{"compound": "Mg–Se pair (neutral atoms, isolated)", "system": "lowest potential curve found, separated-atom asymptote set to zero", "method": "scalar-relativistic PBE0", "remark": "not checked against measurements", "interaction energy at a separation of 0.5 Å [eV]": 830.2, "interaction energy at a separation of 0.6 Å [eV]": 485.1, "interaction energy at a separation of 0.7 Å [eV]": 282.5, "interaction energy at a separation of 0.8 Å [eV]": 168.3, "interaction energy at a separation of 0.9 Å [eV]": 104.7, "interaction energy at a separation of 1 Å [eV]": 67.94}
{"compound": "Ba–Lu pair (neutral atoms, isolated)", "system": "lowest potential curve found, separated-atom asymptote set to zero", "method": "scalar-relativistic PBE0", "remark": "not checked against measurements", "interaction energy at a separation of 2.6 Å [eV]": 0.167, "interaction energy at a separation of 2.8 Å [eV]": -0.314}
{"compound": "an isolated pair of neutral Ca and Zn atoms", "system": "lowest electronic state found, relative to the separate atoms", "method": "scalar-relativistic ωB97M-V", "remark": "not checked against measurements", "interaction energy at a separation of 0.5 Å [eV]": 1117.9, "interaction energy at a separation of 0.6 Å [eV]": 589.0, "interaction energy at a separation of 0.7 Å [eV]": 336.1, "interaction energy at a separation of 0.8 Å [eV]": 206.6, "interaction energy at a separation of 0.9 Å [eV]": 133.5, "interaction energy at a separation of 1 Å [eV]": 88.27}
{"compound": "C–Pb pair (neutral atoms, isolated)", "system": "lowest potential curve found, separated-atom asymptote set to zero", "method": "scalar-relativistic r²SCAN", "remark": "not checked against measurements; lacks spin-orbit coupling, which matters here", "interaction energy at a separation of 0.8 Å [eV]": 158.7, "interaction energy at a separation of 0.9 Å [eV]": 97.45, "interaction energy at a separation of 1 Å [eV]": 60.58, "interaction energy at a separation of 1.1 Å [eV]": 37.53, "interaction energy at a separation of 1.2 Å [eV]": 22.76, "interaction energy at a separation of 1.3 Å [eV]": 13.22}
{"compound": "an isolated pair of neutral Cu and Ag atoms", "system": "lowest electronic state found, relative to the separate atoms", "method": "scalar-relativistic Hartree-Fock", "remark": "not checked against measurements", "interaction energy at a separation of 2.2 Å [eV]": 0.169}
{"compound": "He–Y pair (neutral atoms, isolated)", "system": "lowest potential curve found, separated-atom asymptote set to zero", "method": "scalar-relativistic ωB97M-V", "remark": "not checked against measurements", "interaction energy at a separation of 3.5 Å [eV]": 0.035}
{"compound": "Pd–Ag pair (neutral atoms, isolated)", "system": "lowest potential curve found, separated-atom asymptote set to zero", "method": "scalar-relativistic r²SCAN", "remark": "not checked against measurements", "interaction energy at a separation of 0.35 Å [eV]": 8489.2, "interaction energy at a separation of 0.4 Å [eV]": 5823.7, "interaction energy at a separation of 0.45 Å [eV]": 4173.1, "interaction energy at a separation of 0.5 Å [eV]": 3090.3, "interaction energy at a separation of 0.6 Å [eV]": 1763.3, "interaction energy at a separation of 0.7 Å [eV]": 1007.7}
{"compound": "H–Mn pair (neutral atoms, isolated)", "system": "lowest potential curve found, separated-atom asymptote set to zero", "method": "scalar-relativistic MP2", "remark": "not checked against measurements", "interaction energy at a separation of 0.05 Å [eV]": 5047.6, "interaction energy at a separation of 0.07 Å [eV]": 3203.7, "interaction energy at a separation of 0.1 Å [eV]": 1902.6, "interaction energy at a separation of 0.125 Å [eV]": 1346.1, "interaction energy at a separation of 0.15 Å [eV]": 1002.6, "interaction energy at a separation of 0.2 Å [eV]": 608.8}
{"compound": "Br–Tl pair (neutral atoms, isolated)", "system": "lowest potential curve found, separated-atom asymptote set to zero", "method": "scalar-relativistic MP2", "remark": "not checked against measurements; lacks spin-orbit coupling, which matters here", "interaction energy at a separation of 1.1 Å [eV]": 155.8, "interaction energy at a separation of 1.2 Å [eV]": 100.5, "interaction energy at a separation of 1.3 Å [eV]": 65.44, "interaction energy at a separation of 1.4 Å [eV]": 42.61, "interaction energy at a separation of 1.5 Å [eV]": 27.41, "interaction energy at a separation of 1.6 Å [eV]": 17.12}
{"compound": "an isolated pair of neutral As atoms", "system": "lowest electronic state found, relative to the separate atoms", "method": "scalar-relativistic LDA", "remark": "not checked against measurements", "interaction energy at a separation of 2 Å [eV]": -5.192}
{"compound": "Na–Rh pair (neutral atoms, isolated)", "system": "lowest potential curve found, separated-atom asymptote set to zero", "method": "scalar-relativistic MP2", "remark": "not checked against measurements", "interaction energy at a separation of 0.7 Å [eV]": 320.2, "interaction energy at a separation of 0.8 Å [eV]": 199.1, "interaction energy at a separation of 0.9 Å [eV]": 127.1, "interaction energy at a separation of 1 Å [eV]": 80.73, "interaction energy at a separation of 1.1 Å [eV]": 50.69, "interaction energy at a separation of 1.2 Å [eV]": 31.56}
{"compound": "V–Ge pair (neutral atoms, isolated)", "system": "lowest potential curve found, separated-atom asymptote set to zero", "method": "scalar-relativistic PBE0", "remark": "not checked against measurements", "interaction energy at a separation of 1.2 Å [eV]": 40.10, "interaction energy at a separation of 1.3 Å [eV]": 25.40, "interaction energy at a separation of 1.4 Å [eV]": 16.01, "interaction energy at a separation of 1.5 Å [eV]": 9.608, "interaction energy at a separation of 1.6 Å [eV]": 5.424, "interaction energy at a separation of 1.8 Å [eV]": 0.953}